Computed values

With r2SCAN shifted to the HSE06 gap, we obtain for SnWO4 (space group P21/c) a refractive index at 589 nm (along b) of 2.38, a refractive index at 589 nm (at 25° from a) of 2.44 and a refractive index at 589 nm (at 10° from c) of 2.55.
With r2SCAN, we obtain for Mg5Pd6Pt (space group Immm) an absorption of a small sphere in water (400 to 700 nm) of 21 μm²/μm³ and an absorption of a small sphere in water (700 to 1350 nm) of 4.8 μm²/μm³.